| formula | functional | remark | thermochemical onset at 0 K [eV] |
|---|---|---|---|
| formation of the GeI⁺/Br⁻ ion pair in electron collisions with free GeBrI molecules | r²SCAN-D4//ωB97X-D3(BJ) | not checked against measurements | 7.40 |
| gas-phase dissociative ionization e⁻ + SeMe(SH) → SeMe + SH⁺ + 2 e⁻ | r²SCAN-D4//ωB97X-D3(BJ) | not checked against measurements | 12.75 |